Calculated properties

* VAlO₃ in R32, no. 155: MACE-MPA-0 (machine-learned potential) V/N 9.6 Å3/atom
* PdZnAl₆ in Pmmm, no. 47, -2% uniaxial strain along [100]: DFT (PBEsol) V/N 15.3 Å3/atom
* InGaTe₂ in I222, no. 23, +2% biaxial strain in the (010) plane: DFT (PBEsol) length of lattice vector a 6.981 angstrom, cell length b 7.987 angstrom, c lattice constant 8.362 angstrom, density ρ 6.265 g cm⁻³, average nearest-neighbour interatomic distance 2.873 angstrom, minimum first-shell distance around Te 2.672 angstrom
* ZrCuHg₂ in F4̄3m, no. 216, +3% biaxial strain in the (001) plane, other dimensions held: PET-MAD-S 1.6 (machine-learned potential) strain-induced change in total energy 21.63 meV/atom, half-trace of the in-plane stress tensor (compression negative) 5.735 GPa